Calculated properties

ordered Ga1.5Al1.5O4 (#2)
functional: DFT (r2SCAN)
K_0: 107 GPa